Simulation summary

| compound | symmetry | case | method | remark | formation energy [eV] |
|---|---|---|---|---|---|
| tetragonal N₂Sr | No. 139 | neutral H interstitial defect, 24-atom cell, N-rich | DFT-PBE | - | 0.76 |
| Sn3Ge2SiN8 | Pm | neutral N vacancy (site 2 of 8), 28-atom cell, from the pure elements | MS2 | doubtful: it includes the strain energy of another functional's geometry | 1.12 |